First-principles data

According to r2SCAN, a H interstitial defect (H_i) in Li2MnTe2 in P-3m1, No. 164 has a binding energy of one added H atom of -0.96 eV, a volume that one added H atom takes up of 102.7 Å³ and a change of the cell's net moment with one H atom added of 1 μB. At the r2SCAN level, a H interstitial defect (H_i) in LiAlW2N4 in Pnnm, No. 58 (remark: may include the filling of a band) shows a binding energy of one added H atom of -2.59 eV. According to r2SCAN, a H interstitial defect (H_i) in TiFeCo2 in P4/mmm, No. 123 has a binding energy of one added H atom of -0.29 eV, a volume that one added H atom takes up of 3.7 Å³, a change of the cell's net moment with one H atom added of 0.87 μB and a net moment lost on adding one H atom of -0.87 μB. According to r2SCAN, interstitial H in HfIrGa5 in P4/mmm has a binding energy of one added H atom of -0.74 eV, a volume that one added H atom takes up of 3.8 Å³ and a change of the cell's net moment with one H atom added of 0.00 μB. At the r2SCAN level, interstitial H in NiPd3Pt2 in P4/mmm shows a binding energy of one added H atom of 0.07 eV, a volume that one added H atom takes up of 3.6 Å³, a change of the cell's net moment with one H atom added of -1 μB and a net moment lost on adding one H atom of 1.00 μB. At the r2SCAN level, interstitial H in Mg11Zn4CrS16 in I4/mmm shows a binding energy of one added H atom of -1.04 eV, a volume that one added H atom takes up of 15.2 Å³ and a change of the cell's net moment with one H atom added of -0.44 μB. According to r2SCAN, a H interstitial defect (H_i) in InAl3N4 in I-42m, No. 121 (remark: may include the filling of a band) has a binding energy of one added H atom of -2.67 eV. At the r2SCAN level, a H interstitial defect (H_i) in NbGeSb in P4/nmm, No. 129 shows a binding energy of one added H atom of -1.20 eV, a volume that one added H atom takes up of 4.2 Å³ and a change of the cell's net moment with one H atom added of 0.00 μB. According to r2SCAN, a H interstitial defect (H_i) in YSc12Zr6Pt45 in R3m, No. 160 has a binding energy of one added H atom of 1.11 eV, a volume that one added H atom takes up of 1.4 Å³ and a change of the cell's net moment with one H atom added of -0.97 μB. At the PBEsol level, a H interstitial defect (H_i) in NiPt3Si4 in P2_1/m, No. 11 shows a binding energy of one added H atom of -1.05 eV, a volume that one added H atom takes up of 3.9 Å³ and a change of the cell's net moment with one H atom added of 0.00 μB. According to MS2, interstitial H in PtCuBe2 in Fm-3m (remark: in a cell of 16 atoms) has a binding energy of one added H atom of -1.24 eV and a volume that one added H atom takes up of 3.7 Å³. At the r2SCAN+rVV10 level, a H interstitial defect (H_i) in InGeTe2 in R-3m, No. 166 shows a binding energy of one added H atom of -0.82 eV, a volume that one added H atom takes up of 9.0 Å³ and a change of the cell's net moment with one H atom added of 0.00 μB. At the r2SCAN level, interstitial H in GdDy3Ni4 in Pm (remark: 4f moments left out) shows a binding energy of one added H atom of 0.47 eV, a volume that one added H atom takes up of 1.4 Å³ and a change of the cell's net moment with one H atom added of -0.20 μB. According to r2SCAN, a H interstitial defect (H_i) in Sc2Ti19Al39 in Pmmm, No. 47 has a binding energy of one added H atom of 1.00 eV, a volume that one added H atom takes up of -0.1 Å³ and a change of the cell's net moment with one H atom added of -1.84 μB. According to LDA, a H interstitial defect (H_i) in CaF2-type NiSi2 has a binding energy of one added H atom of -1.20 eV, a volume that one added H atom takes up of -0.3 Å³ and a change of the cell's net moment with one H atom added of 0.00 μB. At the r2SCAN level, interstitial H in TiIrGa5 in P4/mmm shows a binding energy of one added H atom of -0.42 eV, a volume that one added H atom takes up of 11.8 Å³ and a change of the cell's net moment with one H atom added of 0.00 μB. At the r2SCAN level, interstitial H in TaSi2 in I4/mmm shows a binding energy of one added H atom of -0.33 eV, a volume that one added H atom takes up of 2.5 Å³ and a change of the cell's net moment with one H atom added of 0.00 μB. At the r2SCAN+rVV10 level, a H interstitial defect (H_i) in KTe4 in P2_1/c, No. 14 shows a binding energy of one added H atom of -0.97 eV and a volume that one added H atom takes up of 7.7 Å³. According to r2SCAN, a H interstitial defect (H_i) in LaPrNi8Ru2 in C222, No. 21 (remark: 4f moments left out) has a binding energy of one added H atom of 0.14 eV, a volume that one added H atom takes up of 2.8 Å³ and a change of the cell's net moment with one H atom added of -0.62 μB. According to r2SCAN, a H interstitial defect (H_i) in h-ZrRuP has a binding energy of one added H atom of -0.46 eV, a volume that one added H atom takes up of 3.8 Å³ and a change of the cell's net moment with one H atom added of 0.00 μB. According to r2SCAN, a H interstitial defect (H_i) in GeSi2N4 in I-42d, No. 122 (remark: in a cell of 28 atoms) has a binding energy of one added H atom of -2.55 eV and a volume that one added H atom takes up of 8.0 Å³. At the r2SCAN level, a H interstitial defect (H_i) in D019 WIr3 shows a binding energy of one added H atom of -1.13 eV, a volume that one added H atom takes up of 2.5 Å³ and a change of the cell's net moment with one H atom added of 0.00 μB. According to r2SCAN, a H interstitial defect (H_i) in CoNi5 in P-6m2, No. 187 has a binding energy of one added H atom of -0.11 eV, a volume that one added H atom takes up of 2.2 Å³, a change of the cell's net moment with one H atom added of -0.48 μB and a net moment lost on adding one H atom of 0.48 μB. At the r2SCAN level, a H interstitial defect (H_i) in ZrCu2Si2 in Cmcm, No. 63 shows a binding energy of one added H atom of -0.34 eV, a volume that one added H atom takes up of 2.5 Å³ and a change of the cell's net moment with one H atom added of 0.00 μB.